Computed values

4H-SiC (P63mc), interstitial Ta by DD-RSH-CAM (remark: a lower state may be missing; this method missed its lab check on levels) => zero-phonon line for hole capture in charge state +1 1.78 eV, Franck-Condon shift d$_{FC}$ for capture of a hole by a center of charge +1 0.32 eV, mean phonon energy ħω for hole capture at q = +1 89 meV, lower bound to the Huang-Rhys S factor for hole capture at a centre in charge state +1 3.6, classical barrier for nonradiative hole capture in charge state +1 1.67 eV, PL peak position for radiative hole capture by the +1 charge state 1.46 eV